First-principles data

Calculations on orthorhombic Li2NbV4Mo7N16 [Amm2] with DFT (r2SCAN) yield a density of 6.88 g/cc, a formation energy ΔE_cp relative to the most competing phases of 42 meV atom⁻¹, an atomization energy per atom of 5.69 eV per atom and an electronic density of states at the Fermi level N(E_F) of 0.22 per eV per atom.

With DFT (r2SCAN), we obtain for rhombohedral CrFe7Be15Si [R3m] a density of 4.70 g/cc, a formation energy ΔE_cp relative to the most competing phases of 36 meV atom⁻¹, an atomization energy per atom of 4.28 eV per atom and an electronic density of states at the Fermi level N(E_F) of 0.30 per eV per atom.